Computed values

Within HSE06, Pd4TiZrHf2Ge8 (space group I4mm) is found to have a volume of 16.7 Å³/atom.